Simulation summary

CrSeI in #59, freestanding sheet, 1-layer
functional: r²SCAN+rVV10
magnetization M: 1.0 μ_B/atom

YMn2O6 in #162, substitutional Cd on the Mn site, site fraction 1/6
functional: r2SCAN meta-GGA
lattice parameter a: 5.002 Å
lattice parameter c: 4.800 Å
avg. dopant–NN distance (6 neighbors): 2.156 Å
ΔV/V (per-atom volumes): 3.454 %